{"compound": "the reaction Al(C2H5)3I* + TiI3* → Al(C2H5)2I* + Ti(C2H5)I3* on Al-terminated γ-TiAl(110)", "method": "RPBE//rev-vdW-DF2", "remark": "this method puts whole depositions too far uphill", "reaction energy relative to isolated adsorbed species, without coadsorbate interactions [eV]": -0.05}
{"compound": "the reaction CH2NH2* → CH2NH* + H* on N-terminated ε-TaN(10-11)", "method": "r²SCAN+rVV10//rev-vdW-DF2", "remark": "not checked against measurements", "reaction energy relative to isolated adsorbed species, without coadsorbate interactions [eV]": -1.38}
{"compound": "the reaction CH3CH2CH2* → CH3CH2CH* + H* on Ru(10-11)", "method": "optB88-vdW//rev-vdW-DF2", "remark": "not checked against measurements", "reaction energy relative to isolated adsorbed species, without coadsorbate interactions [eV]": -0.44}
{"compound": "the reaction CH2C(CH2)C(CH2)CH2* → CH2C(CH)C(CH2)CH2* + H* on Al-terminated RuAl(100)", "method": "rev-vdW-DF2", "remark": "not checked against measurements", "reaction energy relative to isolated adsorbed species, without coadsorbate interactions [eV]": 1.34}
{"compound": "reaction RhO(EtCp)* → RhO* + (EtCp)* on Rh(111)", "method": "optB88-vdW//rev-vdW-DF2", "remark": "this method puts whole depositions too far uphill", "reaction energy relative to isolated adsorbed species, without coadsorbate interactions [eV]": 0.28}
{"compound": "*Al(N(CH₃)₂)3 + *IrCl(CO)₃ → *Al(N(CH₃)₂)3Cl + *Ir(CO)₃ step over the Al–Ir-terminated IrAl (110) facet", "method": "optB88-vdW//rev-vdW-DF2", "remark": "this method puts whole depositions too far uphill", "reaction energy relative to isolated adsorbed species, without coadsorbate interactions [eV]": -0.51}
{"compound": "the reaction CH3CO* → CH3C* + O* on Mo(111)", "method": "rev-vdW-DF2", "remark": "not checked against measurements", "reaction energy relative to isolated adsorbed species, without coadsorbate interactions [eV]": -1.35}
{"compound": "the reaction cyclo[CCH(O)CHCCHCH]* → CHCCHCHCCHO* on W(110)", "method": "RPBE//rev-vdW-DF2", "remark": "not checked against measurements", "reaction energy relative to isolated adsorbed species, without coadsorbate interactions [eV]": -1.79}
{"compound": "the reaction SiClF3* → SiF3* + Cl* on Si-terminated C49-TiSi2(021) (axes a < c < b)", "method": "RPBE//rev-vdW-DF2", "remark": "not checked against measurements", "reaction energy relative to isolated adsorbed species, without coadsorbate interactions [eV]": -0.60}
{"compound": "MoO(HCl)N* dissociation to MoON* + HCl* on β-Mo₂N(001) (Mo/N termination)", "method": "optB88-vdW//rev-vdW-DF2", "remark": "this method puts whole depositions too far uphill", "reaction energy relative to isolated adsorbed species, without coadsorbate interactions [eV]": 0.10}
{"compound": "borophosphosilicate glass (BPSG) with 3 B and 2 P atoms per 14 Si atoms (Si₂₈B₆P₄O₇₅ cell)", "system": "reaction P-O + NH3 → P-NH2 + H-O of one molecule with one P-O bond, at one 1.56 Å bond selected for a low transition-state energy, attacked P coordinated by 4 O, leaving O by 1 B and 1 P, P–O–B angle 110°", "method": "r²SCAN on r²SCAN+rVV10 geometries", "remark": "the same calculation in r2SCAN+rVV10 missed its lab check on reaction energies; the glass is a bond-switching model; other bonds change too; includes a lasting rearrangement of the glass", "ΔE_rxn (vs. free molecule + empty glass, negative = favourable) [eV]": 0.09}
{"compound": "H₂O_ads + O_ads → 2 OH_ads on the (111) surface of copper", "method": "rev-vdW-DF2", "remark": "not checked against measurements", "reaction energy relative to isolated adsorbed species, without coadsorbate interactions [eV]": -0.55}
{"compound": "the reaction SiCl2F* → SiCl2* + F* on Si-terminated CoSi2(111)", "method": "r²SCAN+rVV10//rev-vdW-DF2", "remark": "not checked against measurements", "reaction energy relative to isolated adsorbed species, without coadsorbate interactions [eV]": 0.28}
{"compound": "PF₂* → PF* + F* on the Si-terminated Mo₃Si(110) surface", "method": "r²SCAN+rVV10//rev-vdW-DF2", "remark": "not checked against measurements", "reaction energy relative to isolated adsorbed species, without coadsorbate interactions [eV]": -0.57}
{"compound": "SiH₃F_ad → SiH₂F_ad + H_ad on IrSi (011) (Si-terminated, axes b < a < c)", "method": "RPBE//rev-vdW-DF2", "remark": "not checked against measurements", "reaction energy relative to isolated adsorbed species, without coadsorbate interactions [eV]": -1.41}
{"compound": "step in which adsorbed AlCl₂ and adsorbed CuCl react to give adsorbed AlCl₃ and adsorbed Cu on Al-terminated θ-CuAl₂(001)", "method": "r²SCAN+rVV10//rev-vdW-DF2", "remark": "this method puts whole depositions too far uphill; the surface itself rearranges", "reaction energy relative to isolated adsorbed species, without coadsorbate interactions [eV]": -0.13}